When VPd₁₄Ga in P4/mmm, No. 123 is calculated with PBEsol+DMFT, the largest screened d-shell local moment in the paramagnetic phase is 0.982 μB and the maximum instantaneous local moment of a d shell is 2.102 μB.
When the (110) surface of CrRh2Te4 in C2/m (11.3 Å film) is calculated with PBEsol+DMFT, the largest screened d-shell local moment in the paramagnetic phase is 3.610 μB and the maximum instantaneous local moment of a d shell is 3.815 μB.
When 1T-palladium diselenide is calculated with PBEsol+DMFT, the largest screened d-shell local moment in the paramagnetic phase is 0.034 μB, the maximum instantaneous local moment of a d shell is 0.952 μB and the m*/m_band is 1.036.
We ran PBEsol+DMFT on lead replacing aluminum (Pb(Al)) (next to 6 Al and 8 Fe) in Fe₂NiAl₃ in P4/mmm, No. 123 (1 in every 12 substituted) and found that its largest screened d-shell local moment in the paramagnetic phase is 0.400 μB and its maximum instantaneous local moment of a d shell is 1.672 μB.
When indium replacing aluminum (In(Al)) (site 2 of 3) in RuCo₂Ni₃Al₆ in P2/m, No. 10 (In doping level: 16.7%) is calculated with PBEsol+DMFT, the largest screened d-shell local moment in the paramagnetic phase is 0.296 μB and the maximum instantaneous local moment of a d shell is 1.361 μB.
When Co₄ZnGa₃ in P4/mmm, No. 123 is calculated with PBEsol+DMFT, the largest screened d-shell local moment in the paramagnetic phase is 0.145 μB, the maximum instantaneous local moment of a d shell is 1.359 μB and the m*/m_band is 1.480.